We ran SevenNet-l3i5 (machine-learned potential) on SrCaRu$_2$O$_6$ (space group I-42m) and found that its formation energy from the elements is -1.76 eV per atom.
When a freestanding sheet of Ta$_2$W$_2$MoS$_{10}$ is calculated with PBEsol, the formation energy from the elements is -1.00 eV per atom.
We ran r2SCAN on NbSiC2 (space group P63mc) (remark: doubtful: it includes the strain energy of another functional's geometry) and found that its formation energy from the elements is 0.03 eV per atom.
We ran PBEsol on LaCuCoGe$_2$ (space group I-4m2) and found that its formation energy from the elements is -0.56 eV per atom.